Calculated properties

DFT (PBEsol) run on BaCu2O4 (I4_1/a, #88) finished: V/N = 13 Å^3/atom
DFT (PBEsol) run on As3Br2NaO4 (Amm2, #38) finished: calculated min. direct gap = 1.822 eV
MACE-MPA-0 (machine-learned potential) run on NiTa5 (P4/mmm, #123) finished: G_H = 45.28 GPa, Hill Young's modulus E_H = 126.5 GPa, single-crystal elastic constant C11 = 263.8 GPa, single-crystal elastic constant C12 = 202.8 GPa, single-crystal elastic constant C13 = 163.8 GPa, single-crystal elastic constant C33 = 257.0 GPa
DFT (PBEsol) run on InGaAl2Sb4 (P222), +1.12% shear strain between [010] and [100] finished: calculated band-gap energy = 0.0 eV